We ran r2SCAN+rVV10 on an isolated Au adatom on strained Ag(111) (in-plane ε_xx = ε_yy = −3%) and found that its closest Ag separation at the energetically most favourable adsorption site is 2.70 Å, its vertical distance above the outermost atom of the clean surface, at the minimum-energy site is 2.12 Å, its Bader charge q in the most favorable site is -0.30 e, its adatom local spin magnetic moment, magnitude, by Hirshfeld analysis at the energetically most favorable site is 0.00 μB and its E_hcp − E_fcc is 0.005 eV.